Calculated properties

formula & space group & case & theory & formation energy per atom [eV atom⁻¹] \\
\hline
rhombohedral Ca4BaTe5 & R-3m, No. 166 & - & r²SCAN+rVV10 & -1.94 \\
monoclinic Ti2YCaO6 & Pc, No. 7 & - & r²SCAN+U & -3.53 \\
Ni3P2 & P-3m1 & no spin & r²SCAN+rVV10 & -0.37 \\
monoclinic AgNa2SiO4 & C2/c, No. 15 & - & DFT (r2SCAN) & -1.88 \\
tetragonal TaCoSr3O7 & I4mm, No. 107 & - & r²SCAN+U & -2.88 \\
monoclinic InBe2Si2N5 & P21, No. 4 & - & DFT (r2SCAN) & -1.06 \\
trigonal Ti2NiTe5 & P-3m1, No. 164 & - & r²SCAN+rVV10 & -0.62 \\
MgZnGa2O5 & P1 & no spin & r²SCAN+U & -2.16 \\
tetragonal SnZr2O5 & P4/mmm, No. 123 & - & r²SCAN+rVV10 & -2.88 \\
cubic LaBaO2 & Fd-3m, No. 227 & - & DFT (r2SCAN) & -2.94 \\
tetragonal GaCoBaN2 & I4/mmm, No. 139 & - & DFT (r2SCAN) & -0.53 \\
rhombohedral NiHfAs2 & R-3m, No. 166 & - & r²SCAN+rVV10 & -0.72 \\
tetragonal AuYF6 & P4/ncc, No. 130 & - & r²SCAN+rVV10 & -2.84 \\
cubic Nb2Sr & Fd-3m, No. 227 & - & DFT (r2SCAN) & 0.81 \\
orthorhombic Mn2C & Pnnm, No. 58 & - & r²SCAN+rVV10 & -0.10 \\
Al4O3 & P21/m & no spin & DFT (r2SCAN) & -2.22 \\